Computed values

cubic diamond (C), substitutional Ni, total magnetic moment 0 μB for q = +2 and 1 μB for q = +1 | HISS (remark: such values missed their lab check) | reorganisation energy λ for q = +2, starting at the q = +1 equilibrium geometry 0.28 eV | S (q = +2, from the q = +1 geometry) 6.3 | 1D effective phonon energy ħΩ, charge +2, +2/+1 CCD 44 meV | reorganisation energy λ for q = +1, starting at the q = +2 equilibrium geometry 0.26 eV | S (q = +1, from the q = +2 geometry) 6.0 | 1D effective phonon energy ħΩ, charge +1, +2/+1 CCD 44 meV
monoclinic HfO₂, Ni at the Hf position, total magnetic moment 2 μB for q = 0 and 1 μB for q = -1 | HISS (remark: the spin is unsure; a lower electronic state was found; such values missed their lab check) | reorganisation energy λ for q = 0, starting at the q = -1 equilibrium geometry 1.46 eV | S (q = 0, from the q = -1 geometry) 46 | 1D effective phonon energy ħΩ, charge 0, 0/-1 CCD 27 meV | reorganisation energy λ for q = -1, starting at the q = 0 equilibrium geometry 1.45 eV | S (q = -1, from the q = 0 geometry) 43 | 1D effective phonon energy ħΩ, charge -1, 0/-1 CCD 29 meV
HfZrO4 [Pc], Pt on Hf's site, net spin 1 μB at charge +1 and 0 μB at charge 0 | r2SCAN (remark: from an extrapolated curve; such values missed their lab check) | reorganisation energy λ for q = +1, starting at the q = 0 equilibrium geometry 0.71 eV | S (q = +1, from the q = 0 geometry) 16
α-Al₂O₃ [R3̄c], P at the Al position, total magnetic moment 0 μB for q = -2 and 1 μB for q = -3 | DD-r2SCAN (remark: a lower electronic state was found; one charge is never the lowest (negative U); such values missed their lab check) | reorganisation energy λ for q = -2, starting at the q = -3 equilibrium geometry 2.22 eV | S (q = -2, from the q = -3 geometry) 45 | 1D effective phonon energy ħΩ, charge -2, -2/-3 CCD 44 meV | reorganisation energy λ for q = -3, starting at the q = -2 equilibrium geometry 2.61 eV | S (q = -3, from the q = -2 geometry) 52 | 1D effective phonon energy ħΩ, charge -3, -2/-3 CCD 46 meV
InGaZnO₄ (indium gallium zinc oxide) [P2/m], P at the O position, cation-ordered structure, O site coordinated by 2 Ga + 2 Zn (mean distance 2.03 Å), total magnetic moment 1 μB for q = +2 and 0 μB for q = +1 | HSE06 (remark: one charge is never the lowest (negative U); such values missed their lab check) | reorganisation energy λ for q = +2, starting at the q = +1 equilibrium geometry 0.93 eV | S (q = +2, from the q = +1 geometry) 32 | 1D effective phonon energy ħΩ, charge +2, +2/+1 CCD 24 meV | reorganisation energy λ for q = +1, starting at the q = +2 equilibrium geometry 1.02 eV | S (q = +1, from the q = +2 geometry) 34 | 1D effective phonon energy ħΩ, charge +1, +2/+1 CCD 25 meV
α-quartz O₂Si [P3₂21], As at the O position, total spin moment of 1 μB in the +2 charge state and 0 μB in the +1 charge state, with a metastable structure in the +1 charge state | r2SCAN (remark: it has rearranged away from the named sites; a lower electronic state was found; a lower state was found; such values missed their lab check) | reorganisation energy λ for q = +2, starting at the q = +1 equilibrium geometry 0.96 eV | S (q = +2, from the q = +1 geometry) 21 | 1D effective phonon energy ħΩ, charge +2, +2/+1 CCD 34 meV | reorganisation energy λ for q = +1, starting at the q = +2 equilibrium geometry 0.98 eV | S (q = +1, from the q = +2 geometry) 22 | 1D effective phonon energy ħΩ, charge +1, +2/+1 CCD 34 meV
beta-N₄Si₃ [P6₃/m], Ge at the N position, N site in a shell of 3 Si, mean radius 1.74 Å, charge states +3 and +2 with net moments of 0 μB and 1 μB respectively, the +2 state being metastable | DD-r2SCAN (remark: it has rearranged away from the named sites; one charge is never the lowest (negative U); such values missed their lab check) | reorganisation energy λ for q = +3, starting at the q = +2 equilibrium geometry 1.11 eV | S (q = +3, from the q = +2 geometry) 50 | 1D effective phonon energy ħΩ, charge +3, +3/+2 CCD 19 meV | reorganisation energy λ for q = +2, starting at the q = +3 equilibrium geometry 1.42 eV | S (q = +2, from the q = +3 geometry) 48 | 1D effective phonon energy ħΩ, charge +2, +3/+2 CCD 26 meV
AlN (aluminum nitride), Ge at the N position, total magnetic moment 1 μB for q = +4 and 2 μB for q = +3 | DD-r2SCAN (remark: one charge is never the lowest (negative U); an unsure charge correction; such values missed their lab check) | reorganisation energy λ for q = +4, starting at the q = +3 equilibrium geometry 0.98 eV | S (q = +4, from the q = +3 geometry) 36 | 1D effective phonon energy ħΩ, charge +4, +4/+3 CCD 23 meV | reorganisation energy λ for q = +3, starting at the q = +4 equilibrium geometry 1.98 eV | S (q = +3, from the q = +4 geometry) 73 | 1D effective phonon energy ħΩ, charge +3, +4/+3 CCD 25 meV
Si, interstitial Cl, total magnetic moment 0 μB for q = +1 and 1 μB for q = 0 | DD-r2SCAN (remark: from an extrapolated curve; such values missed their lab check) | reorganisation energy λ for q = 0, starting at the q = +1 equilibrium geometry 0.03 eV | S (q = 0, from the q = +1 geometry) 2.5
baddeleyite (O₂Zr), Te at the O position, O site in a shell of 3 Zr, mean radius 2.09 Å, charge states +3 and +2 with net moments of 1 μB and 0 μB respectively, the +3 state being metastable | HSE06 (remark: it has rearranged away from the named sites; one charge is never the lowest (negative U); such values missed their lab check) | reorganisation energy λ for q = +3, starting at the q = +2 equilibrium geometry 0.89 eV | S (q = +3, from the q = +2 geometry) 22 | 1D effective phonon energy ħΩ, charge +3, +3/+2 CCD 32 meV | reorganisation energy λ for q = +2, starting at the q = +3 equilibrium geometry 0.98 eV | S (q = +2, from the q = +3 geometry) 24 | 1D effective phonon energy ħΩ, charge +2, +3/+2 CCD 33 meV
4H-CSi [P6₃mc], interstitial Si, total magnetic moment 1 μB for q = +3 and 0 μB for q = +2 | DD-r2SCAN (remark: one charge is never the lowest (negative U); such values missed their lab check) | reorganisation energy λ for q = +3, starting at the q = +2 equilibrium geometry 0.39 eV | S (q = +3, from the q = +2 geometry) 4.9 | 1D effective phonon energy ħΩ, charge +3, +3/+2 CCD 72 meV | reorganisation energy λ for q = +2, starting at the q = +3 equilibrium geometry 0.37 eV | S (q = +2, from the q = +3 geometry) 4.7 | 1D effective phonon energy ħΩ, charge +2, +3/+2 CCD 70 meV
diamond-cubic Ge [Fd-3m], Au on Ge's site, net spin 1 μB at charge 0 and 0 μB at charge -1 | DD-r2SCAN (remark: the spin is unsure; such values missed their lab check) | reorganisation energy λ for q = 0, starting at the q = -1 equilibrium geometry 0.04 eV | S (q = 0, from the q = -1 geometry) 4.0 | 1D effective phonon energy ħΩ, charge 0, 0/-1 CCD 9 meV | reorganisation energy λ for q = -1, starting at the q = 0 equilibrium geometry 0.05 eV | S (q = -1, from the q = 0 geometry) 4.6 | 1D effective phonon energy ħΩ, charge -1, 0/-1 CCD 11 meV
rutile O₂Ti [P4₂/mnm], Ag at the Ti position, total spin moment of 1 μB in the 0 charge state and 0 μB in the -1 charge state, with a metastable structure in the 0 charge state | HSE06 (remark: the spin is unsure; depends on the cell's size; such values missed their lab check) | reorganisation energy λ for q = 0, starting at the q = -1 equilibrium geometry 0.81 eV | S (q = 0, from the q = -1 geometry) 15 | 1D effective phonon energy ħΩ, charge 0, 0/-1 CCD 47 meV | reorganisation energy λ for q = -1, starting at the q = 0 equilibrium geometry 0.84 eV | S (q = -1, from the q = 0 geometry) 15 | 1D effective phonon energy ħΩ, charge -1, 0/-1 CCD 49 meV
zircon-type HfO₄Si, Al at the Si position, total magnetic moment 1 μB for q = 0 and 0 μB for q = -1 | HSE06 (remark: the same atoms are lower as another defect; from an extrapolated curve; such values missed their lab check) | reorganisation energy λ for q = 0, starting at the q = -1 equilibrium geometry 1.05 eV | S (q = 0, from the q = -1 geometry) 30
wurtzite GaN [P63mc], In on Ga's site next to a vacancy of N, net spin 1 μB at charge +2 and 0 μB at charge +1 | HSE06 (remark: such values missed their lab check) | reorganisation energy λ for q = +2, starting at the q = +1 equilibrium geometry 0.66 eV | S (q = +2, from the q = +1 geometry) 28 | 1D effective phonon energy ħΩ, charge +2, +2/+1 CCD 20 meV | reorganisation energy λ for q = +1, starting at the q = +2 equilibrium geometry 0.81 eV | S (q = +1, from the q = +2 geometry) 30 | 1D effective phonon energy ħΩ, charge +1, +2/+1 CCD 24 meV